Calculations on ordered Ga<sub>0.25</sub>In<sub>0.75</sub>N (space group Pm) with GGA-PBEsol yield a density of 6.781 g cm⁻³, a mean nearest-neighbour distance of 2.049 Å, a lattice constant a of 5.588 Å, a b-axis lattice constant of 3.440 Å, a cell parameter along the c axis of 5.991 Å and a conventional unit cell angle β of 90.10 °.
Calculations on SiGeAs<sub>2</sub>O (space group P2<sub>1</sub>) with r²SCAN yield a density of 4.219 g cm⁻³, a mean nearest-neighbour distance of 1.971 Å, a lattice constant a of 6.118 Å, a b-axis lattice constant of 6.159 Å, a cell parameter along the c axis of 6.263 Å and a conventional unit cell angle β of 117.2 °.
With GGA-PBEsol, we obtain for CuAl2O4 (space group Fd-3m) a density of 4.564 g cm⁻³, a mean nearest-neighbour distance of 1.918 Å, a lattice constant a of 8.084 Å and a mean distance d<sub>avg</sub> of the 6 nearest atoms from the Al site of 1.913 Å. Experiment gives CuAl2O4 (Fd-3m) a density of 4.55 g/cm³ (spinel, X-ray density) and a = 8.064 Å (spinel).
With r²SCAN, we obtain for rock-salt SrS (space group Fm-3m) (+1% strain applied along the [001] axis) a density of 3.576 g cm⁻³, a mean nearest-neighbour distance of 3.017 Å, a shortest S–neighbor distance in the first coordination shell of 3.017 Å, a longest S–neighbour distance in the first coordination sphere of 3.052 Å and an average transverse strain of -0.136 %. When unstrained SrS (cubic, Fm-3m) is measured, the density is 3.67 g/cm³ (theoretical density).
Calculations on ordered Al<sub>0.5</sub>In<sub>0.5</sub>N (space group R-3m) with GGA-PBEsol yield a density of 6.762 g cm⁻³, a mean nearest-neighbour distance of 2.139 Å, a lattice constant a of 3.076 Å, a cell parameter along the c axis of 15.27 Å and a mean distance d<sub>avg</sub> of the 6 nearest atoms from the Al site of 2.090 Å.
Calculations on cubic TiBaO<sub>3</sub> with GGA-PBE yield a density of 5.954 g cm⁻³, a mean nearest-neighbour distance of 2.177 Å, a lattice constant a of 4.022 Å and a mean distance d<sub>avg</sub> of the 6 nearest atoms from the Ti site of 2.011 Å. Measurements on TiBaO3 (Pm-3m) find a density of 6 g/cm³ (cubic perovskite) and a = 4.01 Å (cubic perovskite, just above 120 C).
Calculations on AuPd3Sn4 (space group C2/m) with GGA-PBE yield a density of 9.636 g cm⁻³, a mean nearest-neighbour distance of 2.762 Å, a lattice constant a of 13.49 Å, a b-axis lattice constant of 4.153 Å, a cell parameter along the c axis of 7.183 Å and a conventional unit cell angle β of 121.9 °.
Calculations on Hf<sub>4</sub>CSb<sub>4</sub> (space group I4/mmm) with GGA-PBEsol yield a density of 7.687 g cm⁻³, a mean nearest-neighbour distance of 2.614 Å, a lattice constant a of 4.502 Å, a cell parameter along the c axis of 25.86 Å and a d<sub>avg</sub> (Sb site to first-shell neighbours) of 2.981 Å.
Calculations on SnAs2S2Te2 (space group I-4m2) with GGA-PBE yield a density of 5.400 g cm⁻³, a mean nearest-neighbour distance of 2.730 Å, a lattice constant a of 5.837 Å, a cell parameter along the c axis of 10.61 Å and a mean distance d<sub>avg</sub> of the 6 nearest atoms from the As site of 2.858 Å.
Calculations on FeNi<sub>3</sub> (space group I4/mmm) with GGA-PBE yield a density of 8.669 g cm⁻³, a mean nearest-neighbour distance of 2.504 Å, a lattice constant a of 3.541 Å, a cell parameter along the c axis of 7.087 Å and a minimum nearest-neighbour distance for Ni of 2.504 Å.
With GGA-PBE, we obtain for WMoO<sub>5</sub> (space group Pmma) a density of 6.941 g cm⁻³, a mean nearest-neighbour distance of 1.904 Å, a lattice constant a of 7.288 Å, a b-axis lattice constant of 3.805 Å, a cell parameter along the c axis of 6.208 Å and a mean distance d<sub>avg</sub> of the 6 nearest atoms from the Mo site of 1.988 Å.
With GGA-PBEsol, we obtain for AlAs₄GaIn₂ (space group Pmm2) a density of 5.122 g cm⁻³, a mean nearest-neighbour distance of 2.511 Å, a lattice constant a of 4.154 Å, a b-axis lattice constant of 8.309 Å, a cell parameter along the c axis of 5.880 Å and a mean distance d<sub>avg</sub> of the 4 nearest atoms from the As site of 2.547 Å.
With GGA-PBEsol, we obtain for Co2AgPd (space group P2/m) (spins alternating (001) planes) a density of 10.46 g cm⁻³ and a mean nearest-neighbour distance of 2.611 Å.
Calculations on Al<sub>6</sub>CoPt<sub>5</sub> (space group Cmmm) with GGA-PBE yield a density of 11.53 g cm⁻³, a mean nearest-neighbour distance of 2.583 Å, a lattice constant a of 4.404 Å, a b-axis lattice constant of 13.33 Å, a cell parameter along the c axis of 5.869 Å and a mean distance d<sub>avg</sub> of the 8 nearest atoms from the Pt site of 2.665 Å.
Calculations on VEuO<sub>2</sub>S (space group P4/mmm) with GGA-PBEsol yield a density of 6.429 g cm⁻³, a mean nearest-neighbour distance of 2.163 Å, a lattice constant a of 3.843 Å, a cell parameter along the c axis of 4.669 Å and a mean distance d<sub>avg</sub> of the 4 nearest atoms from the V site of 1.921 Å.
With GGA-PBEsol, we obtain for ZrPb3 (space group I4/mmm) a density of 11.35 g cm⁻³, a mean nearest-neighbour distance of 3.154 Å, a lattice constant a of 4.461 Å, a cell parameter along the c axis of 10.48 Å and a mean distance d<sub>avg</sub> of the 12 nearest atoms from the Pb site of 3.345 Å.